DFT results

Task: estimate the HSE06 hybrid DFT result for Al(Cd) (site 4 of 6) in Cd₆STe₅ (#156) (1 in 18) (remark: doubtful: it includes the strain energy of another functional's geometry).
Answer: substitution energy 1.1 eV

Task: estimate the DFT-LDA result for B(C) (next to 2 Ta and 4 Ti) in TaTi₃C₄ (#221) (1 in 16) (remark: doubtful: it includes the strain energy of another functional's geometry).
Answer: substitution energy 0.7 eV

Task: estimate the PET-OMat-S (machine-learned potential) result for P(Se) (site 1 of 4) in In₃GaSe₄ (#187) (1 in 24) (remark: doubtful: it includes the strain energy of another functional's geometry).
Answer: substitution energy 1.3 eV

Task: estimate the DFT (PBEsol) result for Mn substituting for Ru (site 3 of 3) in Ru5NiAl6 (P4/mmm) (1 in 20).
Answer: substitution energy 0.7 eV

Q: What does r²SCAN+rVV10 give for Bi(Cu) in chalcopyrite CuBS₂ (1 in 8)?
A: The substitution energy is 6.0 eV.

Q: What does HSE06 hybrid DFT give for Pd(Ta) (site 1 of 2) in SrTa₄O₁₁ (#182) (1 in 8) (remark: doubtful: it includes the strain energy of another functional's geometry)?
A: The substitution energy is 12.3 eV.

Task: estimate the r²SCAN+D3(BJ) result for Mo(Ta) in NaBi₂TaO₆ (#146) (1 in 4) (remark: doubtful: it includes the strain energy of another functional's geometry).
Answer: substitution energy 3.9 eV

Q: What does HSE06 hybrid DFT give for Bi substituting for Nb in NbS (P3m1) (1 in 18)?
A: The substitution energy is 4.8 eV.

Q: What does SevenNet-0 (machine-learned potential) give for La(Ca) (14-fold site) in Ca₃Pd₂ (#148) (1 in 18)?
A: The substitution energy is -0.2 eV.

Task: estimate the HSE06 hybrid DFT result for Y(La) in LaTa₂N₄ (#63) (1 in 6).
Answer: substitution energy -0.5 eV

Q: What does r²SCAN+SOC give for Hf(Zr) in YZrN₂ (#166) (1 in 7) (remark: doubtful: it includes the strain energy of another functional's geometry)?
A: The substitution energy is 0.0 eV.

Q: What does HSE06 hybrid DFT give for Te substituting for Se (site 2 of 7) in Be3Cd2Zn2Se7 (Cm) (1 in 21) (remark: doubtful: it includes the strain energy of another functional's geometry)?
A: The substitution energy is 0.5 eV.